{"compound": "AgAlCaY", "space_group": "F-43m", "method": "PBEsol", "C44 [GPa]": 44.58, "VRH Poisson's ratio": 0.303, "polycrystalline P-wave velocity [km s⁻¹]": 4.448, "vt (polycrystal) [km s⁻¹]": 2.366, "θD^el [K]": 274.0}
{"compound": "Hf4CoZn", "space_group": "P4/mmm", "method": "SevenNet-0 (machine-learned potential)", "C44 [GPa]": 10.34, "VRH Poisson's ratio": 0.455, "polycrystalline P-wave velocity [km s⁻¹]": 3.240, "vt (polycrystal) [km s⁻¹]": 0.932, "θD^el [K]": 119.1}
{"compound": "AlCoF6", "space_group": "R-3", "method": "PET-OMat-S (machine-learned potential)", "C44 [GPa]": 52.10, "VRH Poisson's ratio": 0.087, "polycrystalline P-wave velocity [km s⁻¹]": 4.997, "vt (polycrystal) [km s⁻¹]": 3.361, "θD^el [K]": 478.2}
{"compound": "In8Sn", "space_group": "I4/mmm", "method": "PET-OMAD-S (machine-learned potential)", "remark": "doubtful: it relaxed to a cell whose proportions differ from the given one's by over 8%", "C44 [GPa]": 13.93, "VRH Poisson's ratio": 0.441, "polycrystalline P-wave velocity [km s⁻¹]": 2.573, "vt (polycrystal) [km s⁻¹]": 0.837, "θD^el [K]": 95.99}